| Compound | Space group | System | Method | Remark | Result |
|---|---|---|---|---|---|
| SiO2(101) (α-cristobalite, single SiOH: 4.9 nm⁻²) | - | surface O atom (bonded to H and Si, and to Ru of the adsorbate; level with the adsorbate-free surface's top heavy atom) beside the adsorbed product of the step O-Ru(C5H5)* + O3 → O-Ru(C5H5O3)* (earlier: RuCp2 binds at O-H and loses Cp as CpH), θ = 0.61 nm⁻² | r2SCAN on r2SCAN+rVV10 geometries | the product may have lower forms | atoms-in-molecules (AIM) charge on O in the ground state -1.43 e; Bader atomic charge q(O) in the core-hole final state, hole charge counted -0.89 e |
| Si dangling bond (backed by three N) with P in place of the Si near the interface of SiO2 on Si3N4 (model 2) | - | a-Si3N4 side of interface 1, d = 2.3 Å | HSE06 | one site in one model; shallow levels aren't counted; the defect moves or rebonds away from this site; its depth differs with its charge | preferred charge state for a Fermi level at the valence band top of amorphous Si3N4 1 e; q at EF = E_CBM of amorphous Si3N4 -2 e |
| amorphous In-Ga-Zn oxide (In:Ga:Zn = 3:1:2) | - | O atom (bonded to 3 In and 1 Zn; 3.17 Å from the defect) at an O vacancy holding one H (charge +1; as H on metal; the missing O was bonded to 1 In and 2 Zn; nearest metals Zn at 1.9 Å, Zn at 2.0 Å, In at 2.1 Å, In at 3.3 Å and Ga at 3.4 Å) | r²SCAN | not checked against measurements; a learned potential made the glass; without the cell's charged background, about 0.2 eV higher per unit of positive charge; with the core hole its sign may differ | ΔEB(O 1s, initial state) with respect to the pristine-film O average -0.02 eV; O 1s binding energy shift without final-state effects, relative to the same atom in the absence of the defect 0.15 eV |
| reaction Ru(C6H6)(chd)* → Ru(cyclo[CCHCHCHCHCH])(chd)* + H* on Ru(10-15) | - | chd: 1,3-cyclohexadiene | harmonic transition-state theory on rev-vdW-DF2 | this method missed its lab check on barriers; an adsorbate's ring lies on the surface, and has nearly left its metal | base-10 logarithm of the forward reaction rate constant in s⁻¹ at 200 °C 11.7; base-10 logarithm of the forward reaction rate constant in s⁻¹ at 300 °C 12.0; base-10 logarithm of the forward reaction rate constant in s⁻¹ at 400 °C 12.2; common logarithm of the rate constant of the back reaction in s⁻¹ per site, at 300 °C and unit coverages -6.0 |
| a single Cl adatom on Mo(100) | - | - | PBEsol | the same calculation in r2SCAN+rVV10 missed its lab check on barriers | activation energy for adatom hopping along the easiest direction 0.127 eV; Ed (hopping, second easiest direction) 0.176 eV |
| gaseous CoCp(C2H4)2 | - | name: (cyclopentadienyl)bis(ethylene)cobalt | binary-encounter-Bethe (BEB) theory on Hartree-Fock orbitals with an ωB97M-V threshold | not checked against measurements | total electron-impact ionization cross section Q_ion(8 eV) 0.135 Å² |
| amorphous HfO2/monolayer WSe2 stack | - | O atom (bonded to 1 H at 0.96 Å and 2 Hf at 2.13 to 2.14 Å; 3.3 Å from the defect's centre; 1.5 Å into the amorphous HfO2 from the interface) at interstitial H (charge +1; 1.7 Å into the amorphous HfO2 from the interface) in a stack | HSE06 ΔSCF on HSE06+D3(BJ) geometries | atoms' shifts narrowly missed their lab check; one small model of the interface; includes a wider rearrangement of the stack | XPS binding-energy shift of O 1s from the same atom's defect-free value 0.32 eV |
| clean Co(0001) surface | - | F atom (bonded to W, and to 2 Co of the surface) of intact adsorbed WF6, θ = 1.19 nm⁻² | r2SCAN ΔSCF on r2SCAN+rVV10 geometries | not checked against measurements; partly dissociated, with a bond stretched by over 18% | F 1s binding energy shift relative to F bonded to W in gas-phase WF6 (work function of the adsorbate-free surface added) -4.65 eV; F 1s BE shift, initial-state part (adsorbate-free surface WF added, reference: F bonded to W in gas-phase WF6) -1.38 eV; electronic relaxation part of the work-function-corrected fluorine 1s XPS shift vs. F attached to W in WF6 vapour (Φ of the adsorbate-free surface added) -3.27 eV |
| carborundum (SiC) | P63mc, no. 186 | Nb_Si at the C core of the vacancy-type Frank partial, 4H, 1/4[0001] Burgers vector, ⟨11-20⟩ line, (0001) fault, lowest core configuration found, one defect per 12.3 Å of dislocation line | HSE06 on r2SCAN geometries | the same calculation in r2SCAN missed its lab check in Si | dislocation binding energy for a Fermi level 0.74 eV above the valence band maximum, positive if attractive 2.08 eV; dislocation binding energy for a Fermi level 2.27 eV above the valence band maximum, positive if attractive 2.61 eV |
| alpha-aluminium oxide | - | interstitial H atom adjacent to Zn replacing Al (H_i–Zn_Al), overall spin moment 0 μB when the defect charge is 0, 1 μB when it is -1, metastable arrangement when it is -1 | HISS | one charge is never the lowest (negative U); other motions may carry the capture; one vibration describes it poorly; from an extrapolated curve; such barriers missed their lab check, and real ones can be far lower | Marcus barrier for valence-band hole capture by the -1 charge state 0.37 eV |
| H-terminated AlN(0001)-(2×2) with N adatoms | - | reaction GeH4(g) + H* → GeH3* + H2(g) (exchange with a surface group; the molecule's H atom bonds to the surface group's H atom, and the rest of the molecule stays on the surface) at a surface N adatom, surface supercell of 1.00 nm² | ωB97M-V//r2SCAN+rVV10 | not checked against measurements | energy of adsorption before reaction, with negative values for bound states -0.30 eV |
| uncovered (111) face of Y2O3 in its bixbyite form | - | surface Y atom (bonded to 5 O, and to F of the adsorbate; 0.9 Å below the adsorbate-free surface's top heavy atom; one of 2 alike) beside reacted MoF6 (split into F5Mo (on O and Y) and F (on Y)), θ = 0.52 nm⁻² | HSE06 ΔSCF on r2SCAN+rVV10 geometries | its lab check passed, but had no case like this; other products may be lower; less sure for a transition metal in a compound | EB(Y 3d5/2) − EB(substrate Y 3d5/2) 0.38 eV |